Computed values

With r2SCAN+U, we obtain for HfWO4 (space group Cmmm) (remark: without LO-TO splitting) a top zone-centre optical mode of 1056 cm⁻¹.
With DFT (r2SCAN), we obtain for Pt2Sc2O7 (space group Fd-3m) (remark: without LO-TO splitting) a top zone-centre optical mode of 747 cm⁻¹.